{"formula": "BaSrLa2Zn4Si4", "sg": "C2/m", "xc": "DFT (LDA)", "remark": "doubtful: it includes the strain energy of another functional's geometry", "excess enthalpy over a mechanical mixture of P-3m1 BaLaZn2Si2 and P-3m1 SrLaZn2Si2 [meV per atom]": 4.780}